First-principles data

## trigonal Ta2C [P-3m1], hafnium incorporated on the tantalum sublattice (Hf_{Ta}), rich limits from the elemental reference phases or the onset of spontaneous vacancy formation, neglecting secondary compound phases
RPBE on r2SCAN geometries results
remark: not checked against measurements
Hf impurity formation energy in the Ta-rich limit, referenced to bulk Hf: 0.04 eV
Hf impurity formation energy in the C-rich limit, referenced to bulk Hf: -0.96 eV

## tetragonal WSi2 [I4/mmm], yttrium incorporated on the silicon sublattice (Y_{Si}), rich limits from the elemental reference phases or the onset of spontaneous vacancy formation, neglecting secondary compound phases
PBEsol on r2SCAN geometries results
remark: not checked against measurements; may not be converged with the cell's size
Y impurity formation energy in the W-rich limit, referenced to bulk Y: 2.87 eV
Y impurity formation energy in the Si-rich limit, referenced to bulk Y: 3.54 eV

## hexagonal Ta5N6 [P6_3/mcm], gold at an interstitial site (Au_{i})
RPBE on r2SCAN geometries results
remark: not checked against measurements
solution energy of Au relative to bulk Au: 5.97 eV

## cubic Pt [Fm-3m], iodine at an interstitial site (I_{i}), lowest-energy site, I referenced to gas-phase I2
PBEsol on rescaled r2SCAN geometries results
remark: not checked against measurements; run without spin, though r2SCAN would give the crystal moments; the small cell strains the interstitial, raising its energy
solution energy E_sol excluding zero-point energy: 7.62 eV
energy of dissolution (r2SCAN ZPVE included): 7.65 eV

## an extra Ir atom in amorphous Hf2Si2O5N2, charge 0, mean over cells' lowest sites
HSE06 on r2SCAN geometries results
remark: not checked against measurements; a learned potential made the glass
E_sol vs. isolated Ir atom: -3.75 eV

## orthorhombic Mo2C [Pbcn], niobium incorporated on the molybdenum sublattice (Nb_{Mo}), rich limits from the elemental reference phases or the onset of spontaneous vacancy formation, neglecting secondary compound phases
RPBE on r2SCAN geometries results
remark: not checked against measurements
Nb impurity formation energy in the Mo-rich limit, referenced to bulk Nb: -0.69 eV
Nb impurity formation energy in the C-rich limit, referenced to bulk Nb: -0.97 eV

## one Fe interstitial in FSG (SiOF) with 7% F, q = +2, midgap Fermi level, mean over the most stable site in each supercell
r2SCAN+rVV10 on r2SCAN geometries results
remark: not checked against measurements; the glass is a bond-switching model
solution energy referenced to bulk Fe: 3.64 eV
E_sol vs. isolated Fe atom: -1.24 eV

## hexagonal Ta2AlC [P6_3/mmc], bound N–vacancy pair, with the vacancy on the Al site,, 3 Al and 2 Ta around the N atom, energy to form the vacancy counted, N2 gas as the N source, removed Al placed in a pure Al reservoir
RPBE on rescaled r2SCAN geometries results
remark: not checked against measurements; a site further from the vacancy may bind it more
solution energy E_sol excluding zero-point energy: 1.87 eV
energy of dissolution (r2SCAN ZPVE included): 1.91 eV

## hexagonal ZrB2 [P6/mmm], magnesium incorporated on the zirconium sublattice (Mg_{Zr})
r2SCAN results
remark: not checked against measurements; may not be converged with the cell's size
solution energy of Mg relative to bulk Mg and bulk Zr: 2.71 eV

## hexagonal MoC [P-6m2], manganese at an interstitial site (Mn_{i})
r2SCAN results
remark: not checked against measurements
solution energy of Mn relative to bulk Mn: 6.10 eV

## tetragonal MoSi2 [I4/mmm], indium at an interstitial site (In_{i})
optB86b-vdW on r2SCAN geometries results
remark: not checked against measurements; may not be converged with the cell's size; a lower, disordered structure isn't counted; it pushes an atom of Si off its site
solution energy of In relative to bulk In: 7.00 eV

## single interstitial Li atom in a-TeO2, q = +1, midgap Fermi level, mean over the most stable site in each supercell
r2SCAN+rVV10 on r2SCAN geometries results
remark: not checked against measurements; a learned potential made the glass
solution energy referenced to bulk Li: -2.93 eV
E_sol vs. isolated Li atom: -4.55 eV

## an extra Pt atom in amorphous HfO2, charge -1, Fermi level at mid-gap, mean over cells' lowest sites
PBEsol on r2SCAN geometries results
remark: not checked against measurements; a learned potential made the glass; the glass settled further in some cells
solution energy referenced to bulk Pt: 3.49 eV
E_sol vs. isolated Pt atom: -2.92 eV

## hexagonal TaN [P-62m], bound S–vacancy pair, with the vacancy on the Ta site,, lowest in energy of the symmetry-distinct Ta sites, S coordination: 1 Ta + 3 N, incl. vacancy formation, reference states: gaseous S2 for S, pure element for the removed Ta
r2SCAN+rVV10 on rescaled r2SCAN geometries results
remark: not checked against measurements
solution energy E_sol excluding zero-point energy: 4.76 eV
energy of dissolution (r2SCAN ZPVE included): 4.78 eV

## single interstitial Ru atom in a-CaMgSi2O6, q = +4, midgap Fermi level, mean over the most stable site in each supercell
DD-PBE0 on r2SCAN geometries results
remark: not checked against measurements; a learned potential made the glass
E_sol vs. isolated Ru atom: -0.83 eV

## orthorhombic iridium monosilicide (IrSi) [Pnma], bismuth incorporated on the iridium sublattice, Δμ_i ≤ 0 and vacancy E_f ≥ 0 as the only bounds on the rich limits, no limits from other compounds
RPBE on r2SCAN geometries results
remark: not checked against measurements
Bi impurity formation energy in the Ir-rich limit, referenced to bulk Bi: 3.96 eV
Bi impurity formation energy in the Si-rich limit, referenced to bulk Bi: 2.64 eV

## cubic Mo [Im-3m], substitutional potassium (K_{Mo})
PBEsol on r2SCAN geometries results
remark: not checked against measurements
solution energy of K relative to bulk K: 6.18 eV

## Rh_i in a-SiBCN:H (8% H), q = +1, midgap Fermi level, mean over the most stable site in each supercell
HSE06 on r2SCAN geometries results
remark: not checked against measurements; the glass is a bond-switching model; the guest binds to a flaw of the glass in some cells; charge or spin leaves the guest in some cells; the glass settled further in some cells
E_sol vs. isolated Rh atom: -4.84 eV

## orthorhombic Ni2Si [Pnma], molybdenum incorporated on the nickel sublattice (Mo_{Ni}), most stable of the symmetry-inequivalent sites, chemical-potential limits from the pure elements or the onset of spontaneous vacancies, other compounds neglected
RPBE on r2SCAN geometries results
remark: not checked against measurements
Mo impurity formation energy in the Ni-rich limit, referenced to bulk Mo: 0.83 eV
Mo impurity formation energy in the Si-rich limit, referenced to bulk Mo: 0.06 eV

## cubic PtAl2 [Fm-3m], titanium incorporated on the platinum sublattice (Ti_{Pt}), rich limits from the elemental reference phases or the onset of spontaneous vacancy formation, neglecting secondary compound phases
RPBE on r2SCAN geometries results
remark: not checked against measurements
Ti impurity formation energy in the Pt-rich limit, referenced to bulk Ti: 4.21 eV
Ti impurity formation energy in the Al-rich limit, referenced to bulk Ti: 1.57 eV

## tetragonal Ta4N3 [I4/mmm], silver at an interstitial site (Ag_{i}), vacancy-ordered rock-salt structure
r2SCAN results
remark: not checked against measurements; the ideal crystal is unstable in this method
solution energy of Ag relative to bulk Ag: 7.01 eV

## single Ti atom inserted into an amorphous SiCN:H network with 39 at.% H, charge state q = 0, lowest-energy site per supercell, averaged over supercells
DD-PBE0 on r2SCAN geometries results
remark: not checked against measurements; the glass is a bond-switching model
E_sol vs. isolated Ti atom: -3.43 eV

## an extra Rh atom in amorphous SiOₓ with x = 1.75, charge +2, Fermi level at mid-gap, mean over cells' lowest sites
r2SCAN results
remark: not checked against measurements; the glass is a bond-switching model
solution energy referenced to bulk Rh: 5.85 eV
E_sol vs. isolated Rh atom: 0.45 eV

## orthorhombic TiSi [Pnma], vanadium incorporated on the titanium sublattice
r2SCAN results
remark: not checked against measurements
solution energy of V relative to bulk V and bulk Ti: 0.86 eV

## cubic NiAl [Pm-3m], rhenium incorporated on the aluminum sublattice (Re_{Al})
RPBE on r2SCAN geometries results
remark: not checked against measurements
solution energy of Re relative to bulk Re and bulk Al: 2.54 eV

## TiSi2 [Cmcm], Mn on Si's site, the lowest of the inequivalent sites
optB86b-vdW on r2SCAN geometries results
remark: not checked against measurements
solution energy of Mn relative to bulk Mn and bulk Si: 0.68 eV

## AuAl2 [Fm-3m], Bi on Al's site, rich limits set by the pure elements or spontaneous vacancies, ignoring other compounds
optB86b-vdW on r2SCAN geometries results
remark: not checked against measurements
Bi impurity formation energy in the Au-rich limit, referenced to bulk Bi: 1.29 eV
Bi impurity formation energy in the Al-rich limit, referenced to bulk Bi: 1.95 eV

## single interstitial Mn atom in a-HfO2, q = +1, midgap Fermi level, mean over the most stable site in each supercell
r2SCAN results
remark: not checked against measurements; a learned potential made the glass; an electronic state is unsure; the glass settled further in some cells; charge or spin leaves the guest in some cells
solution energy referenced to bulk Mn: 0.15 eV
E_sol vs. isolated Mn atom: -3.08 eV

## Si52N56H16 supercell representing Si-rich amorphous SiN:H with 13 at% H, one He atom, most favorable site in one cell, center to nearest glass atom 2.74 Å before insertion, shortest contact after insertion 2.75 Å for He–H
PBE0-D3(BJ) on r2SCAN+rVV10 geometries results
remark: not checked against measurements; the glass is a bond-switching model
solution energy E_sol (gas-phase reference, negative = bound): -0.05 eV

## an extra Y atom in amorphous Ta75Si25, relaxed from the largest voids, mean over sites
RPBE on r2SCAN geometries results
remark: not checked against measurements; a learned potential made the glass
solution energy referenced to bulk Y: 2.82 eV

## single interstitial Ga atom in a-LaAlO3, q = +3, midgap Fermi level, mean over the most stable site in each supercell
PBEsol on r2SCAN geometries results
remark: not checked against measurements; a learned potential made the glass; the glass settled further in some cells
solution energy referenced to bulk Ga: -0.02 eV
E_sol vs. isolated Ga atom: -3.09 eV

## single interstitial Co atom in a-Al2SiO5, q = -1, midgap Fermi level, mean over the most stable site in each supercell
r2SCAN+rVV10 on r2SCAN geometries results
remark: not checked against measurements; a learned potential made the glass
solution energy referenced to bulk Co: 3.69 eV
E_sol vs. isolated Co atom: -1.20 eV